formula, symmetry, method, remark, result
CuNiF₇, "P-1, No. 2", r²SCAN, -, maximum local moment m_max 1.14 μB; magnetisation μ_0M 0.00 T; ferromagnetic stabilization energy relative to the lowest competing magnetic order -10.2 meV per magnetic atom
ZnGeSb₂, "R3m, No. 160", r²SCAN+D4, -, shear modulus 22 GPa; E-modulus 59 GPa
Sn4Se7, C2, vdW-DF3-opt2, -, formation energy per atom -0.31 eV/atom
LuVRu₄Sn₂(211), "P4/mmm, No. 123", r²SCAN, -, E_vac − E_F 3.74 eV
In₂TeSe₂, "I4₁md, No. 109", r²SCAN+rVV10, -, magnetic moment per atom 0.00 μ_B/atom
SiSe, "C2/m, No. 12", r²SCAN+rVV10, -, theoretical density 3.39 g/cm3; signed distance to the hull of all other phases (positive above) 99 meV per atom; cohesive energy E_c 4.04 eV/atom; N(E_F) 0.03 per eV per atom
Ba₃Sc₂P₄, "R-3m, No. 166", r²SCAN, -, formation energy per atom -1.14 eV/atom
Co₁₁Pt₄Ge, "I4/mmm, No. 139", r²SCAN, -, bulk modulus B 211 GPa
Tm₂Cr₂O₇, "P2₁, No. 4", r²SCAN+U, 4f moments left out; the magnetic order is undecided, magnetic moment per atom 0.36 μ_B/atom
LaMn₂Ni₃, "Cmmm, No. 65", r²SCAN, -, formation energy per atom -0.21 eV/atom
TaMo₂O₆, "Pna2₁, No. 33", r²SCAN+U, -, shear modulus 77 GPa; E-modulus 206 GPa
Mn₃B, "P2₁/m, No. 11", r²SCAN, -, formation energy per atom -0.05 eV/atom